Computed values

Rb3BaZn2F9 (P-3m1) by r²SCAN → hole effective mass in the ab plane 2.0 m₀, effective hole mass along the crystallographic c axis 1.7 m₀